formula; symmetry; system; method; remark; surface energy [J/m²]
MgTe3; P-42_1m; (100) facet, 15.5 Å thick; DFT-r2SCAN; doubtful: the cells may differ in a second way, such as a distortion that only some of them made, so their differences needn't come from the stated change; -0.01
In2AlN3; Cmc21; (100) surface, 5.1 Å film; PET-MAD-S 1.6 (machine-learned potential); -; 1.69
CuIr; R-3m; (11-20) facet, 8.0 Å thick; r²SCAN+rVV10; doubtful: it includes the strain energy of another functional's geometry; 2.81
Ge2NiPd; P2_1/m; (010) facet, 5.2 Å thick; MACE-MPA-0 (machine-learned potential); -; 1.15
B2 CoSi; -; (110) facet, 11.7 Å thick; vdW-DF; doubtful: it includes the strain energy of another functional's geometry; 0.53
PbCdSeTe; R3m; (11-20) surface, 8.7 Å film; revTPSS; doubtful: it includes the strain energy of another functional's geometry; 0.26
ordered PbS0.8Se0.2; Immm; (100) facet, 8.6 Å thick; DFT-r2SCAN; doubtful: it includes the strain energy of another functional's geometry; 0.31
Al3As2Sb; P3m1; (11-20) facet, 8.3 Å thick; PET-OMat-S+D3(BJ) (machine-learned potential); -; 0.81
FeB-type SiTi; -; (001) facet, 7.4 Å thick; DFT-r2SCAN; -; 2.58
TiTaGe2Si2; C2; (100) surface, 8.6 Å film; PET-OMAD-S (machine-learned potential); -; 1.82
Al2NP; R3m; (11-20) facet, 8.7 Å thick; MACE-MPA-0 (machine-learned potential); -; 0.62
LaPtGe; I41md; (110) surface, 6.0 Å film; DFT-PBE; doubtful: it includes the strain energy of another functional's geometry; 0.99